Simulation summary

- GeAsSe (Pnna, No. 52), point defect Mg_i: DD-RSH-CAM (remark: this charge state isn't settled) nearest-neighbor Mg-Se distance (charge state +2) 2.56 Å, nearest-neighbor Mg-Se distance (charge state 0) 2.57 Å, nearest-neighbor Mg-Se distance (charge state -2) 2.58 Å